[r2SCAN+rVV10] hydroxylated (001) surface of anatase TiO2, bearing 4.7 terminal OH groups per square nanometre, reaction OH* + N2H4 → NHNH2* + H2O (surface group's replacement), 1.28 nm² supercell: Ti-N internuclear distance across the new bond in the optimized product structure = 1.89 Å